DFT results

crystal & symmetry & theory & result & experiment \\
\hline
rhombohedral Cr2S3 & R-3 & r2SCAN meta-GGA & ρ 3.86 g/cc; cohesive energy per atom 4.21 eV per atom & density = 3.77 g/cm³ (rhombohedral); Cr2S3 (phase not stated): cohesive energy = 4.05 eV per atom (heats of formation) \\
SmIn6Ge & Pmma & r2SCAN meta-GGA & ρ 7.42 g/cc; density of states at the Fermi energy 0.42 per eV per atom & - \\
SrMnBiF & P4/nmm & r2SCAN meta-GGA & ρ 6.67 g/cc; energy relative to competing phases -31 meV/atom; cohesive energy per atom 3.97 eV per atom & - \\
Li2InAlSe4 & Pc & r2SCAN+rVV10 & ρ 4.01 g/cc; energy relative to competing phases -1 meV/atom; cohesive energy per atom 3.69 eV per atom & - \\
LiGd2RuO6 & P21/c & r2SCAN meta-GGA & ρ 7.47 g/cc; energy relative to competing phases -23 meV/atom; cohesive energy per atom 5.97 eV per atom & - \\
Li$_3$TeI & P2$_1$/m & r2SCAN+rVV10 & ρ 3.39 g/cc; energy relative to competing phases 37 meV/atom; cohesive energy per atom 2.98 eV per atom & - \\
LiCaVO$_4$ & Cc & r2SCAN+rVV10 & ρ 3.15 g/cc; energy relative to competing phases 14 meV/atom; cohesive energy per atom 5.78 eV per atom & - \\
Ni2CrO5 & I41/amd & r2SCAN+U & ρ 4.45 g/cc; energy relative to competing phases 73 meV/atom & - \\
Li$_3$GeVO$_5$ & C2/m & r2SCAN+U+rVV10 & ρ 4.32 g/cc; energy relative to competing phases 41 meV/atom & - \\
KMnCrTe$_2$ & I-4m2 & r2SCAN+rVV10 & ρ 4.75 g/cc; energy relative to competing phases 24 meV/atom; cohesive energy per atom 3.35 eV per atom & - \\
AgIO$_3$ & Pnma & r2SCAN meta-GGA & ρ 6.10 g/cc; energy relative to competing phases 21 meV/atom; cohesive energy per atom 2.83 eV per atom & AgIO3 (orthorhombic, Pca21): density = 5.89 g/cm³ \\
RbTlO2 & R-3m & GGA-PBE & ρ 7.61 g/cc; energy relative to competing phases -41 meV/atom; cohesive energy per atom 3.20 eV per atom & - \\
MnCoIrSi & F-43m & r2SCAN meta-GGA & ρ 11.23 g/cc; cohesive energy per atom 5.50 eV per atom; density of states at the Fermi energy 0.219 per eV per atom & - \\
KCu2NbSe4 & Ama2 & r2SCAN+rVV10 & ρ 4.72 g/cc; energy relative to competing phases -3 meV/atom; cohesive energy per atom 4.18 eV per atom & - \\
BaMnNiAs$_2$ & P4/nmm & r2SCAN meta-GGA & ρ 6.13 g/cc; energy relative to competing phases 5 meV/atom; cohesive energy per atom 4.00 eV per atom; density of states at the Fermi energy 0.44 per eV per atom & - \\
Li2CdO2 & Fdd2 & r2SCAN meta-GGA & ρ 4.89 g/cc; energy relative to competing phases 56 meV/atom; cohesive energy per atom 3.62 eV per atom & - \\
RbNbO$_3$ & I4/m & r2SCAN meta-GGA & ρ 2.80 g/cc; energy relative to competing phases 190 meV/atom; cohesive energy per atom 5.68 eV per atom & - \\
cubic KZnF$_3$ & - & r2SCAN meta-GGA & ρ 4.05 g/cc; energy relative to competing phases -30 meV/atom; cohesive energy per atom 3.83 eV per atom & density = 4.024 g/cm³ (cubic perovskite, 295 K, X-ray density) \\
Zr$_2$B & P6$_3$/mmc & r2SCAN meta-GGA & ρ 6.29 g/cc; energy relative to competing phases 31 meV/atom; cohesive energy per atom 6.36 eV per atom; density of states at the Fermi energy 0.50 per eV per atom & - \\
NH$_4$Br$_3$ & Cm & r2SCAN+rVV10 & ρ 3.08 g/cc; energy relative to competing phases 25 meV/atom; cohesive energy per atom 2.76 eV per atom & - \\
Ca(O$_2$)$_2$ & C2/m & r2SCAN+rVV10 & ρ 2.73 g/cc; energy relative to competing phases 129 meV/atom; cohesive energy per atom 3.96 eV per atom; density of states at the Fermi energy 0.05 per eV per atom & - \\
Ni3Sb2Te2 & Cm & r2SCAN meta-GGA & ρ 8.08 g/cc; energy relative to competing phases 60 meV/atom; cohesive energy per atom 3.58 eV per atom; density of states at the Fermi energy 0.47 per eV per atom & - \\
TlFe$_2$O$_5$ & P-1 & r2SCAN+U & ρ 7.16 g/cc; energy relative to competing phases 116 meV/atom & - \\
Cs$_2$CaScI$_6$ & Imm2 & r2SCAN+rVV10 & ρ 4.37 g/cc; energy relative to competing phases 8 meV/atom; cohesive energy per atom 3.34 eV per atom & - \\